Simulation summary

Within B3LYP-D4/C-PCM with no outer waters, [Ag(C2H3O2)(OH)]⁻ dissolved in water (linear, singlet, ligand bound by 1 carboxyl O; ligand, in any protonation state: acetate) is found to have a bond length from Ag to the ligand's carboxyl O of 2.124 Å and a bond length from Ag to hydroxide of 2.081 Å.